- LaMgO<sub>6</sub>RuSr [Pc], (11-3) surface: r²SCAN γ<sub>surf</sub> 1.41 J/m²
- Cu<sub>4</sub>STe<sub>3</sub> [Pmn2<sub>1</sub>]: HSE mean atomic volume 23.3 Å3/atom
- Heusler Cu<sub>2</sub>InLu, (110) surface: the study of adsorption in BEEF-vdW (on RPBE's structures) BEEF-vdW ensemble spread in ΔE<sub>ads</sub>(OH) 0.28 eV, Bayesian error estimate σ for the adsorption energy of chlorine (BEEF-vdW) 0.16 eV, standard deviation of E<sub>ads</sub>(Cl) − E<sub>ads</sub>(OH) over the BEEF-vdW ensemble 0.17 eV
- C<sub>2</sub>In<sub>2</sub>Nb<sub>3</sub>Ta [P3m1]: r2SCAN+rVV10 net magnetic moment μ 0.00 μ_B/atom